| formula | system | functional | remark | Cu-C bond length in the transition state (breaking bond) [Å] | net atomic Bader charges summed over the adsorbate in the transition state [e] | ΔE_ZPE‡ for the forward reaction [eV] |
|---|---|---|---|---|---|---|
| reaction Cu(hfac)(vtms)* → Cu(hfac)* + vtms* on Al-terminated θ-CuAl2(001) precovered with 13.7 H per nm² | 1.83 nm² cell, hfac: hexafluoroacetylacetonate, vtms: vinyltrimethylsilane, SiC5H12 | rev-vdW-DF2 | the barrier may be far too high, as the path may not begin at the reactant's lowest pose; the saddle has no imaginary mode on a rigid slab; the surface itself rearranges; the layer rearranges into a higher form than its reference, and a lower one may exist; may include a further rebuilding of the surface; further bonds break past the saddle | 2.25 | -3.28 | -0.07 |